Computed values

When rock salt BaS ((111) biaxial strain, ε = -0.75%) is calculated with DFT-PBEsol, the νH is 0.269, the longitudinal sound velocity vl (polycrystalline) is 4.332 km s⁻¹, the polycrystalline transverse sound velocity is 2.435 km s⁻¹ and the θD from the mean sound velocity is 255.0 K.